Calculated properties

| crystal | system | theory | remark | result |
|---|---|---|---|---|
| amorphous HfO2 with 6.7 OH/nm² | reaction O-H* + HfCp(OMe)3 → O-Hf(OMe)3* + CpH (HfCp(OMe)3 = (cyclopentadienyl)trimethoxohafnium) at a full inhibitor layer of aniline (bound by aniline + OH* → C6H6N* + H2O; 4.2 per nm²), less one molecule per cell,, supercell area 1.19 nm², p_gas = 10 Pa | transition-state theory on ωB97M-V//r²SCAN+rVV10 | not checked against measurements; a higher saddle may lie on the way; one patch of a glass that a learned potential made; the top may be a constrained point on the way into the layer; with estimated vibrations | log10 of the net rate per site in s⁻¹, ignoring competing reactions (150 °C) -3.6; log10 of the net rate per site in s⁻¹, ignoring competing reactions (250 °C) -4.6; log10 of the net rate per site in s⁻¹, ignoring competing reactions (350 °C) -5.3 |
| hydroxylated α-cristobalite SiO2(101) (4.9 single silanols/nm²) | bis(ethylbenzene)molybdenum adsorbed, in-plane cell area 1.63 nm² | transition-state theory on rev-vdW-DF2//r²SCAN+rVV10 | not checked against measurements | Arrhenius activation energy of molecular desorption (250 °C) 0.74 eV; log10 of the rate constant of molecular desorption in s⁻¹ (150 °C) 9.1; log10 of the rate constant of molecular desorption in s⁻¹ (250 °C) 10.8; log10 of the rate constant of molecular desorption in s⁻¹ (350 °C) 12.0; log10 of the rate constant of molecular desorption in s⁻¹ (450 °C) 12.7 |
| bare W(110) surface | reaction [C6H5N]H* + MoO2(acac)2 → [C6H5N]MoO2(acac)* + Hacac (MoO2(acac)2 = bis(acetylacetonato)dioxomolybdenum) at a full inhibitor layer of aniline (bound by aniline → C6H6N* + ½ H2; 2.7 per nm²), in-plane cell area 1.48 nm² | rev-vdW-DF2//r²SCAN+rVV10 | not checked against measurements; from a constrained structure, not a true saddle | transition-state energy (relative to the separated reactants) -0.69 eV; activation barrier (from the adsorbed state) 1.59 eV |
| bare Cu(111) | reaction [C6H6N]* + SiH2(NEt2)2 → NEt2* + [C6H6N]SiH2(NEt2) (SiH2(NEt2)2 = bis(diethylamino)silane) at a full inhibitor layer of aniline (bound by aniline → C6H6N* + ½ H2; 5.4 per nm²), 1.48 nm² cell, gas at 10 Pa | transition-state theory on optB88-vdW//r²SCAN+rVV10 | not checked against measurements; a higher saddle may lie on the way; a surface atom is drawn up, over an unknown barrier; an unconfirmed saddle; the top may be a constrained point on the way into the layer; with estimated vibrations | log10 of the rate constant of the reaction from the adsorbed state in s⁻¹ (250 °C) -10.4 |
| TiN (100), bare | inhibitor layer of 1,3-diisopropylimidazol-2-ylidene (bound by IiPr → C9H15N2* + ½ H2), in-plane cell area 1.78 nm² | RPBE//r²SCAN+rVV10 | r2SCAN+rVV10 missed its lab check on layers' densities and losses; its electronic state is in doubt | reaction energy per added molecule (from 0 to 0.6 per nm²) 0.47 eV |